Calculated properties

With r2SCAN+D3(BJ), we obtain for In substituting for Pt (next to 6 Se) in PtSeTe in C2/m (12.5% In) an electronic density of states near the Fermi level (within about 0.4 eV) of 0.237 states/eV per atom.
With LDA, we obtain for the Ag_Ti defect in gamma-titanium aluminide (site fraction 1/16) an electronic density of states near the Fermi level (within about 0.4 eV) of 0.895 states/eV per atom.